Simulation summary

Formula	Symmetry	System	Method	Result
SrCa3S4	P4/mmm	-0.75% uniaxial strain along [110]	vdW-DF2	strain energy per atom 0.481 meV per atom; uniaxial stress (tension positive) -0.799 GPa
Cu2O	Pn-3m	+3% [110] uniaxial strain	MS0	strain energy per atom 1.226 meV per atom; uniaxial stress (tension positive) 0.868 GPa
rock-salt InAs	-	-3% [110] uniaxial strain	PET-MAD-S 1.6 (machine-learned potential)	strain energy per atom 4.414 meV per atom; uniaxial stress (tension positive) -2.172 GPa
Zn3PI3	Pm	-3.6% [100] uniaxial strain	DFT-r2SCAN	strain energy per atom 7.937 meV per atom; uniaxial stress (tension positive) -2.374 GPa
ordered MgS0.25Se0.75	Pm-3m	under uniaxial strain of -1.5% in the [001] direction, other dimensions fixed	DFT-r2SCAN	strain energy per atom 1.987 meV per atom; uniaxial stress (tension positive) -2.159 GPa
omega-Nb	P6/mmm	+3% [1-100] uniaxial strain	GFN1-xTB (tight binding)	strain energy per atom -0.720 meV per atom; uniaxial stress (tension positive) -0.125 GPa
PbSnSe2	P4/mmm	(001) in-plane biaxial strain of -0.8%	DFT-r2SCAN	strain energy per atom 1.617 meV per atom; mean in-plane stress (negative in compression) -1.172 GPa
Mg2SiO4	Fd-3m	+3% uniaxial strain along [111]	rigid-ion Morse (force field)	strain energy per atom 7.182 meV per atom; uniaxial stress (tension positive) 7.941 GPa
ordered Cs1.5Rb0.5Te	P-4m2	(001) in-plane biaxial strain of -0.75%	DFT-r2SCAN	strain energy per atom 0.371 meV per atom; mean in-plane stress (negative in compression) -0.136 GPa
LiYS2	I41/amd	(001) in-plane biaxial strain of -1.6%	mBEEF	strain energy per atom 5.554 meV per atom; mean in-plane stress (negative in compression) -2.713 GPa
ordered Ga0.5Al0.5As	P3m1	(0001) in-plane biaxial strain of +1.5%	optPBE-vdW	strain energy per atom 4.688 meV per atom; mean in-plane stress (negative in compression) 2.113 GPa
t-HfO2	-	(100) in-plane biaxial strain of -2.4%	DFT-PBEsol	strain energy per atom 13.03 meV per atom; mean in-plane stress (negative in compression) -8.315 GPa
In2Ga2BAs5	I-4m2	under uniaxial strain of +4.5% in the [110] direction, other dimensions fixed	PET-OMAD-S (machine-learned potential)	strain energy per atom 13.22 meV per atom; uniaxial stress (tension positive) 4.083 GPa
AgSeO3	P21/m	+1.5% biaxial strain in the (001) plane	DFT-r2SCAN	strain energy per atom 2.257 meV per atom; mean in-plane stress (negative in compression) 1.881 GPa
Ca2Pt5AuAl4	Cmmm	-0.75% [001] uniaxial strain	DFT-PBEsol	strain energy per atom 0.718 meV per atom; uniaxial stress (tension positive) -1.766 GPa
Sr2MgSb2	Cmc21	-2.4% uniaxial strain along [001], other dimensions held	DFT-PBEsol	strain energy per atom 2.004 meV per atom; uniaxial stress (tension positive) -0.805 GPa
Zn4SSe3	Cm	-1.5% biaxial strain in the (001) plane	PET-OMAD-S (machine-learned potential)	strain energy per atom 3.013 meV per atom; mean in-plane stress (negative in compression) -1.517 GPa
CdZn3Se3Te	Pmm2	+2.4% uniaxial strain along [010]	DFT-PBEsol	strain energy per atom 2.825 meV per atom; uniaxial stress (tension positive) 1.494 GPa
Cu2SnTe3	Imm2	(010) biaxial strain, ε_∥ = +3%, ε_⊥ = 0	PET-OMAD-S (machine-learned potential)	strain energy per atom 17.11 meV per atom; mean in-plane stress (negative in compression) 3.040 GPa
BaRh2GeAs	I4mm	(001) in-plane biaxial strain of -1.5%	MACE-MPA-0 (machine-learned potential)	strain energy per atom 3.708 meV per atom; mean in-plane stress (negative in compression) -1.841 GPa
HfTi2V6Mn3	Immm	(001) in-plane biaxial strain of -2.4%	PET-OMat-S (machine-learned potential)	strain energy per atom 15.47 meV per atom; mean in-plane stress (negative in compression) -7.643 GPa
Rb2ZrCl2Br4	C2/m	+2% uniaxial strain along [010], other dimensions held	DFT-r2SCAN	strain energy per atom 1.085 meV per atom; uniaxial stress (tension positive) 0.498 GPa
α-AgGaO2	R-3m	+2% uniaxial strain along [11-20]	PET-OMAD-S (machine-learned potential)	strain energy per atom 2.693 meV per atom; uniaxial stress (tension positive) 3.566 GPa
hexagonal La2O3	P-3m1	-3% [11-20] uniaxial strain	optB88-vdW	strain energy per atom 4.790 meV per atom; uniaxial stress (tension positive) -3.120 GPa
zinc-blende CdSe	F-43m	-3% biaxial strain in the (111) plane	WC	strain energy per atom 13.59 meV per atom; mean in-plane stress (negative in compression) -2.600 GPa
cristobalite-type AlPO4	I-4	under uniaxial strain of +2.25% in the [100] direction, other dimensions fixed	DFT (LDA)	strain energy per atom 1.240 meV per atom; uniaxial stress (tension positive) 1.298 GPa
wurtzite BN	-	-2.4% [1-100] uniaxial strain	BLYP	strain energy per atom 10.28 meV per atom; uniaxial stress (tension positive) -22.51 GPa
Zn4SSeTe2	Cm	+1.5% uniaxial strain along [010]	PET-OMat-S (machine-learned potential)	strain energy per atom 1.099 meV per atom; uniaxial stress (tension positive) 0.923 GPa
ordered Mg0.5Zn0.5Se	P3m1	-3% [0001] uniaxial strain	WC	strain energy per atom 4.620 meV per atom; uniaxial stress (tension positive) -1.892 GPa
BaPbBO3Br	P3	(0001) in-plane biaxial strain of +2.4%	MACE-MPA-0 (machine-learned potential)	strain energy per atom 6.668 meV per atom; mean in-plane stress (negative in compression) 1.723 GPa
zinc-blende GaN	F-43m	(110) in-plane biaxial strain of -1%	Stillinger-Weber (force field)	strain energy per atom 2.825 meV per atom; mean in-plane stress (negative in compression) -3.982 GPa
ordered GeS0.25Se0.25Te0.5	R3m	(0001) in-plane biaxial strain of -1%	rev-vdW-DF2	strain energy per atom 1.463 meV per atom; mean in-plane stress (negative in compression) -0.923 GPa